InSH (P-6m2) (on the lattice of LaSH) was studied in HSE06, where its calculated bandgap equals 0.00 eV.
Within HSE06, Al5C3N (P63mc) (-1.5% equibiaxial strain in (10-10)) is found to have a calculated minimum direct band gap of 2.312 eV.
CoAlF6 (R-3) was studied in PBEsol (remark: without LO-TO splitting), where its highest optical phonon frequency at Γ equals 640 cm-1.
β-beryllium monoxide (-1% [110] uniaxial strain) was studied in Tersoff (force field), where its ΔE vs. the undeformed cell equals 1.193 meV/atom and its uniaxial stress σ (positive in tension) equals -4.232 GPa.